With r2SCAN+rVV10, we obtain for the AlInAs2(100) [P-4m2] [zincblende (110)]/Ba3W2O9(01-12) [R-3c] interface a work of separation per unit area of 0.804 J m⁻², a minimum distance across the interface d_min of 1.86 Å and an interface dipole Δ of 1.89 eV.

With r2SCAN+rVV10, we obtain for the NaF(100) [Fm-3m]/HgCdTe2(100) [P-4m2] [zincblende (110)] interface, coincidence cell 4 a work of separation per unit area of 0.160 J m⁻², a minimum distance across the interface d_min of 2.41 Å and an interface dipole Δ of -1.29 eV.